DFT-HSE06 predicts that orthorhombic FHoSe (Pnma) (remark: 4f levels left out) has a computed energy band gap of 3.82 eV.
r²SCAN's bands fitted to HSE06's (with spin-orbit coupling) gives tetragonal BeTe₄Zn₃ (I4̄2m) (temperature: 900, bands: hse06, carriers: electrons, doping: 19) a HSE06 band gap of the underlying bands, including spin–orbit coupling of 2.49 eV.